Calculated properties

the gas-phase ion-pair formation e⁻ + Cu(NH2)2 → Cu(NH2)⁺ + NH2⁻ + e⁻ by ωB97M-V//ωB97X-D3(BJ) (remark: not checked against measurements; the double hybrid and the other functionals disagree) → 0 K thermochemical threshold energy 9.86 eV